Computed values

Calculations on W3N in P6322, #182 with HSE06 yield a density of states within about 0.2 eV of the Fermi level of 0.392 states/eV per atom.

With PBEsol+SOC, we obtain for AgCo2Ru in P3m1, #156 (at 3 GPa) a density of states within about 0.2 eV of the Fermi level of 0.964 states/eV per atom, a largest spin moment on one atom of 1.690 μB and a largest orbital moment on one atom, in size of 0.100 μB.

With r2SCAN+D3(BJ), we obtain for Ti3S4Se2 in P3m1, #156 a density of states within about 0.2 eV of the Fermi level of 0.178 states/eV per atom.

Calculations on CuPt2W in P4/mmm, #123 with HSE06 yield a density of states within about 0.2 eV of the Fermi level of 0.318 states/eV per atom and a mean Fermi velocity of 7.332 10⁵ m/s.

With PBEsol+SOC, we obtain for TaBe in Cmcm, #63 a density of states within about 0.2 eV of the Fermi level of 0.737 states/eV per atom and a mean Fermi velocity of 3.941 10⁵ m/s.

Calculations on LiCuH in P4/mmm with r2SCAN+SOC yield a density of states within about 0.2 eV of the Fermi level of 0.223 states/eV per atom and a mean Fermi velocity of 8.489 10⁵ m/s.

Calculations on Nb2TaTi in F-43m, #216 with rVV10 yield a density of states within about 0.2 eV of the Fermi level of 1.867 states/eV per atom and a mean Fermi velocity of 3.982 10⁵ m/s.

Calculations on AuLaSb2 in P4/nmm, #129 (keeping the LaCoSb2 lattice) with PBEsol yield a density of states within about 0.2 eV of the Fermi level of 0.330 states/eV per atom.

Calculations on Y2Al2Se in R-3m (on the lattice of Y2Ga2Se) with HSE06 yield a density of states within about 0.2 eV of the Fermi level of 0.256 states/eV per atom.

Calculations on Al2CuRhTi2 in P-6m2, #187 with HSE06 (remark: doubtful: the k-mesh, or the interpolation on it, may be too coarse) yield a density of states within about 0.2 eV of the Fermi level of 0.601 states/eV per atom.

With vdW-DF, we obtain for Ta2Se in P4/nmm, #129 a density of states within about 0.2 eV of the Fermi level of 0.712 states/eV per atom.

With PBEsol, we obtain for Zn2PdNiAs2 in P-4m2, #115 (+1.5% [100] uniaxial strain, lateral dimensions fixed) a density of states within about 0.2 eV of the Fermi level of 0.345 states/eV per atom, an energy relative to the unstrained cell of 1.407 meV/atom and a uniaxial stress, positive in tension of 2.049 GPa.

Calculations on AlSbAs2 in Cm, #8 with HISS yield a density of states within about 0.2 eV of the Fermi level of 0.165 states/eV per atom.

Calculations on NbMo4Pt2Ru in P-4m2 with PBEsol yield a density of states within about 0.2 eV of the Fermi level of 0.893 states/eV per atom, a shear modulus (Hill average) of 88.30 GPa, a Young's modulus (Hill average) of 238.2 GPa, an elastic constant C11 of 469.4 GPa, an elastic constant C12 of 142.7 GPa and an elastic constant C13 of 163.7 GPa.

With LDA, we obtain for GaMn5 in Cmmm, #65 a density of states within about 0.2 eV of the Fermi level of 1.065 states/eV per atom, a spin polarisation near the Fermi level of 37.14 % and a largest spin moment on one atom of 2.572 μB.

Calculations on Hf3ZrC4 in Cmmm, #65 with PBEsol yield a density of states within about 0.2 eV of the Fermi level of 0.144 states/eV per atom.